* clean (001) surface of silicon with 2×1 periodicity, reaction NH3(g) → NH2* + H* (dissociative adsorption; NH2 goes to the Si atom and H to the Ge atom) at the two atoms of one dimer (bare Si and bare Ge), surface cell area 2.36 nm²: rev-vdW-DF2//r²SCAN+rVV10 (remark: r2SCAN+rVV10 missed its lab check on barriers) activation barrier (from the adsorbed state) 1.21 eV, transition-state energy (relative to the separated reactants) -0.29 eV, reverse barrier 1.35 eV
* surface of amorphous Al₂O₃, initially clean, with HF adsorbed at an areal density of 14.4 nm⁻², surface unit cell of 1.11 nm²: r²SCAN+rVV10 (remark: a rebuilt layer, which a real surface needn't reach; from a provisional projection; one patch of a glass that a learned potential made; the slab may be too thin) mean ICOHP of the intact back bonds to Al before the modification (lifted surface O bonded to 2 H of the added atoms) -7.42 eV, mean ICOHP of the intact back bonds to Al after the modification (lifted surface O bonded to 2 H of the added atoms) -4.52 eV
* regular Si-Si bond with added NH near the interface of SiO2 on Si(001) (model 3), at a depth of 1.6 Å in the Si from interface 1: HSE06 (remark: one site in one model) net spin moment (charge state 0) 0.00 μB
* amorphous oxide with a metal composition of In:Ga:Zn = 1:3:6, O atom (neighbours Ga at 1.90 Å (which has 3 O), Ga at 1.90 Å (4 O), Zn at 2.01 Å (4 O); 2.37 Å from the defect) at an O vacancy (charge 0; the missing O was bonded to 1 Ga and 3 Zn; nearest metals Zn at 2.1 Å, Zn at 2.1 Å, Zn at 2.5 Å, Ga at 2.6 Å and Ga at 3.1 Å), spectral broadening 1 eV, measured ZnO peak used as the energy calibration standard: r²SCAN with a full core hole (remark: such values missed their lab check; a learned potential made the glass) onset of the O K-edge absorption (where the cross-section reaches 0.25 Mb) 532.36 eV, centroid of the O K-edge absorption (over 528 to 548 eV) 538.46 eV, peak energy of the O K-edge absorption (1st of 2 peaks) 535.2 eV, peak energy of the O K-edge absorption (2nd of 2 peaks) 544.0 eV
* elementary step Al(N(CH₃)₂)3* + CoCl₂* → Al(N(CH₃)₂)3Cl* + CoCl* on CoAl(110) with mixed Al/Co termination: harmonic transition-state theory on r²SCAN+rVV10//rev-vdW-DF2 (remark: the same calculation in rev-vdW-DF2 missed its lab check on barriers; the energy of spin polarization is rev-vdW-DF2's; the program warned about an electronic state; may be too high, as its change with spin is borrowed; the barrier may be far too high, as the path may not begin at the reactant's lowest pose; the slab's lower magnetic state isn't used) log10 of the backward rate constant in s⁻¹ (300 °C, per site at unit coverages) 2.6
* monoclinic Hf₀.₅Zr₀.₅O₂, space group P21/c, with Ce substituted on 12.5% of the cation sublattice, unstressed, disorder represented by a single Hf₁₄Zr₁₄Ce₄O₆₄ quasirandom cell: HSE06 on r²SCAN+rVV10 geometries (remark: not checked against measurements) calculated band gap (counting any defect levels) 4.0 eV
* the gas-phase dissociation TeO2Cl2 → TeOCl2 + O: PBE0-D3(BJ)//ωB97X-D3(BJ) (remark: not checked against measurements) bond dissociation energy at 0 K 1.89 eV
* reaction Ti(N(CH3)2)2* → Ti(N(CH3)2)* + N(CH3)2* on Si-terminated TiSi(210) (axes b < c < a): optB88-vdW//rev-vdW-DF2 (remark: this method puts whole depositions too far uphill) reaction energy (each species adsorbed separately) 1.01 eV
* Zr(NMe2)4 adsorbed on bare rutile SnO2(110), molecular adsorption, coverage 0.78 nm⁻²: r²SCAN+rVV10 (remark: the gap nearly closes, so it's sensitive to the cell and method) net Bader charge on the adsorbate 0.99 e, vacuum level shift on adsorption -2.68 eV, magnitude of the adsorbate's Hirshfeld spin moment 0.97 μB
* Nb-doped 2H-MoS₂ (P63/mmc) with 2% of Mo sites substituted (3.7×10²⁰ cm⁻³), layered bulk, periodic dopants (q = 0), undoped r2SCAN+rVV10 cell, w/o SOC: r²SCAN on r²SCAN+rVV10 geometries (remark: not checked against measurements) energy of the conduction valley at K relative to the band edge (undoped host) 0.064 eV, change on doping in the energy of the conduction valley at K relative to the band edge 0.004 eV
* amorphous In-Zn oxide (In:Zn = 5:1), O atom (bonded to 3 In and 1 Zn; 3.91 Å from the defect) at interstitial H (charge -1; as H on metal; nearest metals In at 1.9 Å, In at 2.0 Å, In at 2.2 Å, In at 3.2 Å and Zn at 3.3 Å): r²SCAN (remark: not checked against measurements; a learned potential made the glass; usually not the lowest form at this charge; without the cell's charged background, about 0.2 eV higher per unit of positive charge; with the core hole its sign may differ) initial-state O 1s binding-energy shift (relative to its element's mean in the defect-free film) -0.11 eV, initial-state O 1s binding-energy shift (relative to the same atom without the defect) -0.09 eV
* oxygen-vacancy–hydrogen complex near the interface of an amorphous Al₂O₃ film on amorphous InGa₃Zn₂O₈, within non-crystalline Al₂O₃, 0.4 Å from interface no. 2: HSE06 (remark: one site in one model; includes a wider rearrangement of the stack; a lower structure may be missing; the passivant doesn't stay bonded at the defect; not checked against measurements) binding energy (positive if bound) relative to interstitial H 4.1 Å into the amorphous Al2O3 (Fermi level at the VBM of amorphous InGa3Zn2O8) 0.09 eV, binding energy (positive if bound) relative to interstitial H 4.1 Å into the amorphous Al2O3 (Fermi level at mid-gap of amorphous InGa3Zn2O8) 0.09 eV, binding energy (positive if bound) relative to interstitial H 4.1 Å into the amorphous Al2O3 (Fermi level at the CBM of amorphous InGa3Zn2O8) 0.09 eV